Computed values

PBEsol run on TaC (Fm-3m), randomly placed F atoms on C sites, 2.9 per 100 lattice sites, or 6% of the C sites finished: density = 14.5 g/cm³, volume change from the perfect crystal with as many sites (uncertain by 0.5 points or more) = 1.3 %
ωB97M-V//ωB97X-D3(BJ) run on gaseous RuI(CO), name: carbonyliodoruthenium (remark: a ground state's spin is unsure) finished: I 5p share of the orbital emptied by vertical ionization = 80 %, Ru 4d share of the orbital emptied by vertical ionization = 14 %, root-mean-square radius of the orbital emptied by vertical ionization = 2.0 Å